According to r²SCAN+rVV10, a top Ba atom (originally bonded to 7 F) carrying 1 C2H5 (the surface has 1 F fewer) on BaF2(111) slab (A = 1.48 nm² per surface cell) has a q_Bader(Ba) of 1.69 e, a total Bader charge on the ligands of -0.77 e, an outward shift of the Ba atom of 0.00 Å, a d_min(Ba–surface) of 2.63 Å and a no. of Ba-surface bonds left of 6.